r²SCAN predicts that orthorhombic ordered Ba0.75Sr0.25Si [Pmm2] has an incompressibility of 37 GPa. r2SCAN+rVV10 gives monoclinic CsCu2VTe4 [C2] a shear modulus G of 12 GPa and a modulus of elasticity of 31 GPa. r2SCAN with the gap of VASP's G0W0@r2SCAN, with independent particles gives α-MnS [Fm-3m] (gap: G0W0, wavelength: 193, period: 100, width: 30, height: 150) an optical constant n of the film at a wavelength of 193 nm of 2.40 and an imaginary refractive index k of the film at 193 nm of 1.48. PBE0 gives LuZn2Hf2F15 [P2/c] a net magnetic moment μ of 0.0 μB/atom. PBEsol gives rhombohedral Zr6MnCo12ZnAl6 [R-3] a calculated energy gap of 0.0 eV. r²SCAN gives monoclinic Li4Al8Nb3VN16 [P21] a V/N of 11 Å³/atom. r²SCAN gives cubic Al7Si [Fm-3m] a heat of formation of 0.1 eV/atom. r2SCAN+rVV10 predicts that the 2H-AlP(21-30) surface has a surface energy of 1.1 J/m^2. r2SCAN+U gives LaCu2O4 [C2/c] a shear modulus G of 52 GPa and a modulus of elasticity of 141 GPa. r2SCAN+rVV10 gives the rhombohedral Pb4Bi3(21-30) surface [R-3] a surface energy of 0.5 J/m^2. the Bethe-Salpeter equation (on r2SCAN's bands) predicts that tetragonal MoOF4 [P4/n] (gap: G0W0) has a lowest singlet exciton binding energy from the Bethe–Salpeter equation of 3.456 eV, a first bright exciton energy above S_1 of 981 meV, an energy of the first non-dark singlet exciton relative to the lowest singlet of 0.000 meV, a total oscillator strength of the lowest bright exciton of 0.30 per nm³, an oscillator strength of the first bright exciton along its strongest polarization direction of 0.4 per nm³ and a singlet–triplet energy gap ΔE_ST of 312.4 meV. r2SCAN+rVV10 gives the tetragonal YRu2Si2(105) surface [I4/mmm] a workfunction of 3.8 eV.